At the r2SCAN+rVV10 level, the band of the O-H stretch of OH bonded to Si (one mode per cell) at the reacting site after the step Mg-O-H* + HfCl4 → Mg-O-HfCl3* + HCl (earlier: MgCp2 binds at O-H and loses Cp as CpH, then H2O replaces the grafted group's Cp with OH, releasing CpH) on low-cristobalite SiO2(101) (single-silanol coverage: 4.9 nm⁻²) (1.6 nm² per periodic cell) (remark: such values missed their lab check in r2SCAN+rVV10; the product may have lower forms) shows a band position (harmonic approximation) of 3835 cm⁻¹, an anharmonicity-corrected wavenumber (Morse model) of 3650 cm⁻¹ and a harmonic wavenumber after deuteration (H → D) of 2793 cm⁻¹.

According to r2SCAN+rVV10, the band of the antisymmetric Al-C stretch of CH2 bonded to Al and C (mixed with the bend of OH bonded to Al and Hf; one mode per cell) at the reacting site after the step O-H* + AlEt3 → O-AlEt2* + C2H6 on hydroxylated monoclinic HfO2(-111), with 2.3 terminal OH and 2.3 bridging OH per nm² (1.3 nm² cell) (remark: such values missed their lab check in r2SCAN+rVV10; the product may have lower forms) has a band position (harmonic approximation) of 647 cm⁻¹.

According to rev-vdW-DF2, the band of the rock of CH3 bonded to N (mixed with the Ta-N stretch of N bonded to two C, Ru and Ta; the 4th highest in wavenumber of 4 such; one mode per cell) at the reacting site after the step Ta(NMe2)5 → Ta(NMe2)4* + NMe2* on bare Ru(0001) (1.0 nm² cell) (remark: such values missed their lab check in r2SCAN+rVV10; the product may have lower forms) has a band position (harmonic approximation) of 530 cm⁻¹.

According to DFT (PBEsol), the band of the symmetric C-H stretch of CH3 bonded to C (2 modes per cell) at the reacting site after the step O-AlMe(OiPr)* + H2O → O-Al(OH)(OiPr)* + CH4 (earlier: AlMe2(OiPr) monomer binds at O-H and loses Me as CH4) on amorphous InGaZnO4 with 6.9 OH per nm² (1.2 nm² cell) (remark: such values missed their lab check in r2SCAN+rVV10; one small patch, and a learned potential made the glass; the product may have lower forms) has a mean harmonic wavenumber weighted by IR intensity of 2932 cm⁻¹.

According to DFT (PBEsol), the band of the C-C stretch of CH2 bonded to C and Si (mixed with the C-C stretch of CH3 bonded to C; rock of CH3 bonded to C; the lower in wavenumber of 2 such; one mode per cell) at the reacting site after the step Si-H* + Si(nPr)Cl3 → Si-Si(nPr)Cl2* + HCl on H-terminated Si(100)-(2×1) (one H per dimer atom) (1.2 nm² per periodic cell) (remark: the product may have lower forms) has a band position (harmonic approximation) of 889 cm⁻¹.

At the rev-vdW-DF2 level, the band of the wag of PH2 bonded to Si (one mode per cell) at the reacting site after the step PH3(g) → PH2* + H* (at the two atoms of one dimer (bare Si and bare Si)) on clean Si0.75Ge0.25(001)-2×1 (2.4 nm² cell) (remark: the product may have lower forms) shows a band position (harmonic approximation) of 623 cm⁻¹.

According to r2SCAN+rVV10, the band of the antisymmetric C-H stretch of CH3 bonded to Si and W (2 modes per cell) at the reacting site after the step SiMe3(NMe2) → SiMe3* + NMe2* on bare W(110) (1.1 nm² cell) (remark: such values missed their lab check in r2SCAN+rVV10; the product may have lower forms) has a mean harmonic wavenumber weighted by IR intensity of 3100 cm⁻¹, an anharmonicity-corrected wavenumber (Morse model) of 2968 cm⁻¹ and a harmonic wavenumber after deuteration (H → D) of 2298 cm⁻¹.

At the r2SCAN+rVV10 level, the band of the symmetric Hf-N stretch of NH2 bonded to Hf (one mode per cell) at the reacting site after the step N-Hf(NH2)(NEtMe)2* + NH3 → N-Hf(NH2)2(NEtMe)* + HNEtMe (earlier: Hf(NEtMe)4 binds at N-H and loses NEtMe as HNEtMe, then NH3 replaces the grafted group's NEtMe with NH2, releasing HNEtMe) on β-Si3N4(0001) with NH2 and NH coverages of 6.0 and 6.0 nm⁻² (1.5 nm² per periodic cell) (remark: such values missed their lab check in r2SCAN+rVV10; the product may have lower forms; less sure, as it couples to atoms that were held) shows a band position (harmonic approximation) of 594 cm⁻¹ and a harmonic wavenumber after deuteration (H → D) of 555 cm⁻¹.

According to r2SCAN+rVV10, the band of the rock of CH3 bonded to Ir (2 modes per cell) at the reacting site before the step Me* + H* → CH4 (earlier: CH4 dissociates at a bond to H) on bare Ir(111) (1.0 nm² cell) (remark: such values missed their lab check in r2SCAN+rVV10) has a mean harmonic wavenumber weighted by IR intensity of 765 cm⁻¹ and a harmonic wavenumber after deuteration (H → D) of 564 cm⁻¹.

At the r2SCAN+rVV10 level, the band of the scissor of CH2 bonded to C and N (mixed with the antisymmetric deformation of CH3 bonded to N; antisymmetric deformation of CH3 bonded to C; 4 modes per cell) at the reacting site after the step Hf(NEtMe)4 → Hf(NEtMe)3* + NEtMe* on clean germanium (100) surface with p(2×2) dimer buckling (1.3 nm² per periodic cell) (remark: the product may have lower forms) shows a mean harmonic wavenumber weighted by IR intensity of 1475 cm⁻¹ and a harmonic wavenumber after deuteration (H → D) of 1080 cm⁻¹.

At the DFT (r2SCAN) level, Vac(Zn)–Al(Zn) in sphalerite (zinc(II) sulfide) (charge -1, Cs symmetry, local vibrational mode: the 2nd highest of 5 found about its light atoms) (remark: the defect has a further local mode, which wasn't calculated) shows a harmonic wavenumber ν̃ of 416 cm⁻¹ and a harmonic vibrational frequency (64-site supercell, single k-point) of 416 cm⁻¹.

At the r2SCAN+rVV10 level, the band of the Mo-F stretch of F bonded to Mo (one mode per cell) at the reacting site after the step MoF6 → MoF5* + F* on bare Co(0001) (0.8 nm² cell) (remark: such values missed their lab check in r2SCAN+rVV10; the product may have lower forms) shows a band position (harmonic approximation) of 669 cm⁻¹.